{"compound": "YAG (Y₃Al₅O₁₂)", "system": "P at an interstitial site", "method": "r2SCAN", "remark": "the guest may have taken a host atom's site", "d_NN(P–Al) at q = -3 [Å]": 2.19}
{"compound": "Al1 N1", "system": "P-on-N substitution", "method": "DD-RSH-CAM", "remark": "this charge state isn't settled", "d_NN(P–Al) at q = 0 [Å]": 2.19, "P displacement from the ideal lattice site, charge state 0 [Å]": 0.03}